DFT results

We ran r2SCAN meta-GGA on the (11-24) surface of TaNbN2 (P-6) and found that its surface energy is 2.65 J/m². We ran r2SCAN+U+rVV10 on the (001) surface of CuSiO3 (Pmma) and found that its surface energy is 0.20 J/m². We ran r2SCAN meta-GGA on a (11-1)-oriented surface of Lu8O11 (P1, no. 1) and found that its surface energy is 1.10 J/m². When the (110) surface of β-CdP2 (P43212) is calculated with r2SCAN meta-GGA, the surface energy is 0.66 J/m². We ran r2SCAN meta-GGA on a (110)-oriented surface of VW4 (I4/mmm, no. 139) and found that its surface energy is 3.46 J/m². When a (010)-oriented surface of Co2GeSe (Pmn21, no. 31) is calculated with r2SCAN+rVV10, the surface energy is 1.16 J/m². When a (010)-oriented surface of LiMgZn12AlGeF32 (P1, no. 1) is calculated with r2SCAN+rVV10, the surface energy is 0.60 J/m². We ran r2SCAN meta-GGA on a (100)-oriented surface of Tb2MgS4 (Fd-3m, no. 227) and found that its surface energy is 0.62 J/m². We ran r2SCAN meta-GGA on the (310) surface of CaTaSbO6 (Pna21) and found that its surface energy is 1.17 J/m². We ran r2SCAN meta-GGA on the (110) surface of Sc6PtCu26Al3 (P-4m2) and found that its surface energy is 1.79 J/m². When a (110)-oriented surface of Tl2SiO5 (Pnnm, no. 58) is calculated with r2SCAN meta-GGA (remark: perhaps lowered by a distortion), the surface energy is 0.57 J/m². We ran r2SCAN meta-GGA on the (01-11) surface of Ta2B (P-3m1) and found that its surface energy is 2.69 J/m². We ran r2SCAN meta-GGA on a (111)-oriented surface of Nb6CuTe (Pm-3, no. 200) and found that its surface energy is 1.85 J/m². We ran r2SCAN meta-GGA on a (112)-oriented surface of CaCoGa5 (P4/mmm, no. 123) (spin-paired calculation) and found that its surface energy is 1.01 J/m². When a (001)-oriented surface of Na2Li2Ru7Ga2Al6 (I4/mmm, no. 139) is calculated with r2SCAN+rVV10, the surface energy is 0.16 J/m². We ran r2SCAN meta-GGA on a (001)-oriented surface of Sr4Ti4Ge5O22 (P21/c, no. 14) and found that its surface energy is 1.16 J/m².